First-principles data

Within PET-OMAD-S (machine-learned potential), Pd4Al3Ga3 (Pc) is found to have a heat of formation of -0.67 eV per atom.
Within hybrid DFT (HSE06), ordered TaW0.5Mo2.5 (I4/mmm) is found to have a heat of formation of -0.15 eV per atom.
Within DFT (PBEsol), Sc3In2Ga2N7 (R3m) is found to have a heat of formation of -0.86 eV per atom.
FeLiSe2 (I41/amd) was studied in DFT (r2SCAN) (remark: doubtful: it includes the strain energy of another functional's geometry), where its heat of formation equals -0.61 eV per atom.
Within vdW-DF, AsAuSr (P-6m2) is found to have a heat of formation of -0.96 eV per atom.
Within DFT-LDA, C12H8AgN5O3 (C2) (remark: doubtful: it includes the strain energy of another functional's geometry) is found to have a heat of formation of 0.01 eV per atom.
Within MACE-MPA-0+D3(BJ) (machine-learned potential), Cs2Pb2STe2 (C2/m) is found to have a heat of formation of -0.70 eV per atom.
Al2Fe2NiRhTi2 (P-4m2) was studied in hybrid DFT (HSE06) (remark: doubtful: it includes the strain energy of another functional's geometry), where its heat of formation equals -0.50 eV per atom.